Computed values

LiB2F7 (P21) / PBE / formation energy per atom: -2.90 eV/atom
LaRh2Sn (Cmcm) / PBE / volumetric mass density: 9.17 g/cm^3 / energy relative to competing phases: 104 meV per atom / atomization energy per atom: 5.32 eV/atom / density of states at the Fermi level: 0.61 per eV per atom
Tl2Cu2HfO4 (C2/m) / r2SCAN+rVV10 / calculated bandgap: 0.29 eV
elpasolite K2NaInF6 / r²SCAN / shear modulus: 25.6 GPa / elastic modulus (E): 65 GPa